Simulation summary

At the HISS level, Ni2 O1 Se1 (Fmmm, #69) (remark: doubtful: the cell and its end members may not have kept one structure) shows an energy of mixing ΔE<sub>mix</sub> (reference states: NiO and NiSe, both in space group P42/mmc) of 371.1 meV atom⁻¹.